DFT results

r2SCAN predicts that a Ca/Si(111) Schottky contact has an interface energy of -1.73 J/m².
r²SCAN+rVV10 predicts that hexagonal MgB2(10-11) on a hexagonal Cr2AlC(10-10) substrate has a work of separation of 1.91 J/m², a shortest distance across of 1.99 Å and a contact potential of -0.81 eV.
r2SCAN predicts that the interface between crystalline Cd3Al and a-Al2O3 (remark: a learned potential made the glass) has a work function of the parted electrode of 4.063 eV and a unrelaxed work of separation of 0.613 J/m².
r²SCAN+rVV10 gives Fm-3m Cu(100) on P-4m2 AlGaAs2(001) [zincblende (100)] a shortest distance across of 2.42 Å and an interface dipole of 0.17 eV.
r2SCAN gives Si(111)/TiSi(001) heterointerface with Ge atoms occupying Si sites (0.49 x 10^14 cm^-2) (remark: an idealized interface; this method failed its lab check) a shift of the electron barrier (doped less clean) of 0.00 eV.
r²SCAN with HSE06 band edges gives crystalline Hf3YN4 on amorphous Al2O3 with 7 O/nm² between them (remark: a learned potential made the glass; doubtful) a hole barrier of 3.566 eV.
r²SCAN+rVV10 with HSE06 band edges gives Ru(0001) on BaO(001) (rock salt structure) an electron barrier of 1.47 eV.
r²SCAN+rVV10 gives rhombohedral AlF3(01-12) on an orthorhombic NiSi(001) substrate (remark: an idealized interface; this method failed its lab check) an inverse interface capacitance with relaxed ions of -2.9 m²/F and an added equivalent oxide thickness with relaxed ions of -1.0 Å.
r²SCAN with HSE06 band edges predicts that a TiSi2/Si(111) Schottky contact, with Mo segregation (remark: this method failed its lab check) has an electron barrier of 0.45 eV and a hole barrier of 0.67 eV.
r²SCAN+rVV10 with HSE06 band edges predicts that the rhombohedral AgScO2(0001)/hexagonal BaTiSi3O9(0001) heterointerface has a valence offset (film less substrate) of 1.89 eV and a conduction offset (film less substrate) of 0.34 eV.
r²SCAN+rVV10 with HSE06 band edges gives Ni(111) in contact with CdF2(110) an electron barrier of 0.57 eV.
r2SCAN predicts that CuAl on AlGaN2(000-1) has an interface energy of 1.33 J/m².
r²SCAN+rVV10 predicts that Pt(111) in contact with CaO(001) has a spacing of 2.52 Å.
r²SCAN+rVV10 with HSE06 band edges predicts that the rhombohedral CaPtF6(01-12)/monoclinic HfZrO4(102) [ferroelectric hafnia (210)] heterointerface has a valence offset (film less substrate) of -1.19 eV and a conduction offset (film less substrate) of -2.27 eV.
r²SCAN with HSE06 band edges predicts that YB12 on GaP(001) (remark: this method failed its lab check) has an electron barrier of 1.04 eV and a hole barrier of 1.19 eV.
r²SCAN+rVV10 with HSE06 band edges predicts that tetragonal CuAl2(110) on top of cubic HfO2(111) (remark: this method failed a lab check: a barrier's change between two metals on one substrate) has an electron barrier of 0.81 eV and a hole barrier of 4.62 eV.